Computed values

| Formula | Case | Functional | Remark | log₁₀(r(oxidised Co)/r(SiO2)), T = 150 °C | log₁₀(r(oxidised Co)/r(SiO2)), T = 250 °C | log₁₀(r(oxidised Co)/r(SiO2)), T = 350 °C |
|---|---|---|---|---|---|---|
| wurtzite CoO(0001) with 5.7 bridging OH per nm² (a model of cobalt's native oxide) versus amorphous SiO2 with 4.1 OH per nm² | initial uptake of bis(cyclopentadienyl)ruthenium with no inhibitor, precursor gas at 10 Pa | transition-state theory on rev-vdW-DF2//r2SCAN+rVV10 (no better than guessing on published processes) | this method missed its lab check on sticking probabilities; first steps on ideal surfaces, not a film's selectivity; one patch of a glass that a learned potential made; the slab has a lower form; this approach missed its lab check on selectivity; this method nearly closes the oxide's gap; uptake on oxidised Co is rough | 13.2 | 10.0 | 7.8 |